Formula  Case  Theory  Remark  Transition-state energy referenced to the reactants at infinite separation [eV]  Activation energy from the adsorbed state [eV]
amorphous Al$_{2}$O$_{3}$ with 7.2×10¹⁴ OH/cm²  reaction O-[C3H9Si]* + Ru(EtCp)2 → O-Ru(EtCp)* + [C3H9Si]EtCp (Ru(EtCp)2 = bis(ethylcyclopentadienyl)ruthenium) at a full inhibitor layer of (dimethylamino)trimethylsilane (bound by SiMe3(NMe2) + H* → SiC3H9* + C2H7N; 2.7 per nm²), 1.11 nm² cell  HSE06-D3(BJ)//r²SCAN+rVV10  not checked against measurements; a higher saddle may lie on the way; from a constrained structure, not a true saddle; one patch of a glass that a learned potential made; the slab has a lower form  3.69  4.54